Computed values

β-N4Si3, Re on the Si site (ReSi), charge +2, spin 1/2, about Cs symmetry, nucleus: Re with 4 N at 1.84 to 1.87 Å, part of the defect and with the most spin | PBEsol on HSE06 geometries (remark: transition-metal guests' couplings missed their lab check; the orbital term is left out, and may be large) | anisotropic ¹⁸⁷Re hyperfine constant b (A∥ = a + 2b): 194 MHz